First-principles data

ωB97M-V//r2SCAN+rVV10 predicts that the reaction N-H* + SiMe3(NEt2) → N-SiMe3* + HNEt2 (SiMe3(NEt2) = (diethylamino)trimethylsilane) on a-Si₃N₄ surface bearing 4.3 NH₂ groups and 4.3 NH groups per nm² (1.16 nm² cell) (remark: r2SCAN+rVV10 missed its lab check on barriers; its edge-sharing tetrahedra may be unusually reactive; one patch of a glass that a learned potential made; the slab has a lower form) has an activation barrier (from the adsorbed state) of 1.54 eV and a transition-state energy (relative to the separated reactants) of 0.63 eV. ωB97M-V/SMD//B3LYP-D4 predicts that the aqueous cleavage of the Si-C bond of Si(CH3)3-CH3 (a cluster model of a low-k organosilicate) by acid hydrolysis with H3O⁺ (3 further explicit waters, etchant at 1 mol/L, dissociative path) (remark: this method missed its lab check; probably too high, as the hydronium must stay beside the bond) has an electronic energy of the reactant complex relative to the separated reactants of -24.7 kJ/mol, an electronic energy of the first transition state relative to the separated reactants (Si-C breaks and H transfer) of 106.5 kJ/mol, an electronic energy of the intermediate relative to the separated reactants (with the bond broken and nothing in its place) of 79.3 kJ/mol, an electronic energy of the second transition state relative to the separated reactants (Si-O forms and H transfer) of 84.8 kJ/mol and an electronic energy of the product complex relative to the separated reactants of -106.1 kJ/mol.